HSE06 hybrid DFT predicts that an O vacancy near the interface of orthorhombic Hf0.5Zr0.5O2(100) on amorphous SiO2 (0.4 Å into the orthorhombic Hf0.5Zr0.5O2 from interface 2, at a site bonded to 1 Hf + 1 Zr) (remark: one site in one model; shallow levels aren't counted) has a stable charge state with the Fermi level at the VBM of orthorhombic Hf₀.₅Zr₀.₅O₂ of 2 e and an equilibrium defect charge state for EF at the orthorhombic Hf₀.₅Zr₀.₅O₂ CBM of 0.00 e.